{"formula": "trigonal ZrNb₃CN₃", "sg": "P3m1", "xc": "PET-OMat-S (machine-learned potential)", "enthalpy of formation [eV per atom]": -1.10}
{"formula": "monoclinic Sc₄AsTe₄", "sg": "C2/m", "xc": "r2SCAN", "density of states within about 0.2 eV of the Fermi energy [states/eV per atom]": 0.334}